crystal; case; method; remark; energy (enthalpy) relative to AbbA BccB stacking [meV per unit cell]; vertical distance between the nearest atomic planes of adjacent layers [Å]; potential step (top vacuum minus bottom vacuum) [mV]
parallel bilayer of GaSe with its upper layer shifted 5/12 of the cell's long diagonal from AbbA AbbA stacking; under a vertical pressure of 2 GPa, sites lettered from the bottom, anions in capitals, AbbA BccB is at 1/3; r²SCAN+rVV10; not checked against measurements; 17.04; 3.069; -21.5